Within SG4, neutral Br on the Pd site in Br4PdTl2 in P4/mmm, no. 123 (28-atom cell, from the pure elements) is found to have an E_f of 1.47 eV.
The (101) surface of Zr5Fe4Rh in P4/mmm (6.2 Å film) was studied in DFT (LDA) (remark: doubtful: it includes the strain energy of another functional's geometry), where its surface energy equals 2.87 J m-2.
Within r2SCAN+SOC, PdSi3Sr(100) surface in I4mm, no. 107 (10.7 Å film) is found to have a work function Φ of 3.71 eV.
Within DFT-HSE06, a neutral Cd vacancy (site 1 of 2) in CdO (cadmium oxide) in P6_3mc, no. 186 (32-atom cell) is found to have a computed maximum bandgap in the neighbourhood of the Fermi energy of 0.419 eV, a computed E_LUMO − E_HOMO of 0.189 eV and a highest spin moment of any atom of 0.628 μ_B. Measurements on undoped CdO (Fm-3m) find an optical gap of 2.3 eV.
Within DFT (LDA), IrNiO6Sr2(100) surface in I4/m, no. 87 (5.5 Å film) (remark: doubtful: it includes the strain energy of another functional's geometry) is found to have a surface energy of 1.35 J m-2.
Ti3Nb13 in Amm2 was studied in DFT (LDA), where its N(E) within ~0.4 eV of EF equals 1.530 states/eV per atom.
Pd5Se2(001) surface in C2/c, no. 15 (8.2 Å film) was studied in mBEEF, where its work function Φ equals 4.96 eV.
ordered InAs0.25P0.25Sb0.5 in I-4, no. 82 was studied in DFT-r2SCAN, where its formation energy equals -0.30 eV atom⁻¹.
Within DFT-HSE06, In6NiRh5(001) surface in P2/m, no. 10 (6.8 Å film) is found to have a N(E) within ~0.2 eV of EF of 0.325 states/eV per atom.
Within SevenNet-0 (machine-learned potential), GaNiV4 in Cmmm, no. 65 is found to have a bulk modulus of 190 GPa.
Within MS-PBEl, CsZnInP2 in C2/m (remark: doubtful: it includes the strain energy of another functional's geometry) is found to have a formation energy of -0.32 eV atom⁻¹.
Within DFT-HSE06, Fe11Si(010) surface in Cmmm, no. 65 (11.8 Å film) (remark: doubtful: it includes the strain energy of another functional's geometry) is found to have a surface energy of 2.31 J m-2.